Computed values

At the DD-PBE0 on HSE06 geometries level, silver on the indium site in bixbyite indium(III) oxide (charge +1, spin 1/2, on the In site with 6 O at a mean 2.18 Å, about Ci symmetry, nucleus: In with 6 O at 2.12 to 2.26 Å, 3.34 Å from the atom with the most spin, mean of 2 alike) (remark: the isotropic part lacks core polarization) shows an isotropic part of the ¹¹⁵In hyperfine interaction of -13.8 MHz and an anisotropic ¹¹⁵In hyperfine interaction constant b (A∥ = a + 2b) of 0.07 MHz.